amorphous InGaZnO₄ quenched at 270 K/ps, In atom (bonded to 6 O; 2.37 Å from the defect) at an O vacancy (charge +2; the missing O was bonded to 3 In and 1 Zn; nearest metals In at 1.8 Å, Zn at 2.2 Å, In at 2.4 Å, In at 2.6 Å and Zn at 3.3 Å) by r²SCAN (remark: such values missed their lab check, which had only other elements; a learned potential made the glass; includes a lasting rearrangement of the glass) -> ¹¹⁵In quadrupolar coupling constant C_Q 307 MHz, ηQ 0.46
adsorbate-free Ru(0001) surface, ordered monolayer of the thiol C11H24OS (R-SH → RS* + ½ H2, R = 11-hydroxyundecyl), Γ = 5.29 molecules nm⁻², 1/cell by r²SCAN+rVV10 on rev-vdW-DF2 geometries (remark: not checked against measurements) -> reaction energy per molecule relative to the uncoated surface and gas-phase molecules (negative = favorable) -3.19 eV, substrate work function before coating 5.16 eV